Q: What does PBE0 give for the (C_N–Li_Al) defect complex in wurtzite aluminum nitride (remark: C_N–Li_Al(+3) can rearrange into a lower defect; C_N–Li_Al(+2) has rearranged away from the named sites; C_N–Li_Al can rearrange into a lower defect)?
A: The (2+/3+) triple donor level above the valence band is 1.55 eV.

Q: What does r2SCAN+rVV10 with HSE06 band edges give for an O_Cl center in SrSn₂Cl₆·5H₂O [C2/c] (site 8f at 0.14 0.17 0.96)?
A: The (−/+) transition level above the valence band is 1.47 eV and the (−/+) transition level below the conduction band is 3.35 eV.

Q: What does r2SCAN give for a V_Gd⁰ center in gadolinium copper oxide (GdCuO₂) [P6₃/mmc] (Gd-rich)?
A: The formation energy E_f is 10.9 eV.

Task: estimate the r2SCAN+U result for a (11-1)-oriented monoclinic cerium niobate surface (O-terminated, with Nb beneath).
Answer: sphere-integrated magnetic moment of the topmost cerium atoms 0.94 μ_B

Q: What does HSE06 give for a (3-2-12)-oriented Sr₆YGa(BO₃)₆ surface [R-3] (O-terminated, with O and 2 O beneath, from the bulk band edges)?
A: The IP is 7.3 eV.

Task: estimate the HSE06 result for a (010)-oriented CuHgSCl surface [Pmma] (HgS-terminated, with CuCl beneath, from the bulk band edges).
Answer: electron affinity (EA) 3.4 eV

Q: What does HSE06 give for the (001) surface of lanthanum gallium nitride (La₂GaN₃) [C2/c] (N-terminated, with La beneath, from the bulk band edges)?
A: The electron affinity (EA) is 2.0 eV.

Q: What does r2SCAN give for the (02-3) surface of Fe₂Co₁₃ intermetallic [P-1] (Fe₂Co₁₃-terminated, with Fe₂Co₁₃ beneath)?
A: The sphere-integrated magnetic moment of the topmost iron atoms is 3.12 μ_B and the sphere-integrated magnetic moment of the topmost cobalt atoms is 1.98 μ_B.

Task: estimate the r2SCAN+rVV10 result for the (001) surface of potassium aluminum bromide (KAl₂Br₇) [P2₁/c] (terminated by Br (out of KBr₃), with AlBr, Br, KBr₂ (out of KBr₃) and Br beneath).
Answer: Br surface-atom displacement along the outward normal, referenced to the slab center 0.03 Å

Task: estimate the r2SCAN result for a random alloy of CoRhMnSn [Fm-3m].
Answer: average magnitude of the local Co spin moment (atomic spheres) 1.35 μ_B, average magnitude of the local Rh spin moment (atomic spheres) 0.29 μ_B and average magnitude of the local Mn spin moment (atomic spheres) 3.70 μ_B

Task: estimate the r2SCAN with HSE06 band edges result for an In_Zn center in RbZn₂(HPO₄)(PO₄) [P-1] (site 2i at 0.31 0.39 0.89, in the growth that favours it most).
Answer: E_form (EF at midgap) 1.14 eV

Q: What does r2SCAN give for a (001)-oriented gadolinium pyrosilicate surface [P2₁/c] (O-terminated, with O and GdO₂ beneath, from the bulk band edges)?
A: The IP is 6.8 eV.

Q: What does r2SCAN+U give for a (01-1)-oriented SrNi₂(PO₄)₂ surface [P-1] (O-terminated, with O and O beneath)?
A: The calculated band gap at the surface is 3.08 eV.

Task: estimate the r2SCAN result for the (1-10) surface of zinc vanadium oxide (ZnV₃O₈) [P1] (O-terminated, with O and Zn beneath).
Answer: vacuum work function 5.9 eV

Q: What does r2SCAN give for the (103) surface of CaCu2P2 [I4/mmm] (ending in Cu over P)?
A: The isotropic surface stress f (tensile positive) is 2.1 N/m.

Q: What does r2SCAN with HSE06 band edges give for a V_Se center in sodium platinum selenide (Na₂PtSe₂) [Cmc2₁] (site 4a at 0 0.05 0.26, in the growth that favours it most) (remark: further charges may be stable)?
A: The E_form (EF at midgap) is 1.82 eV.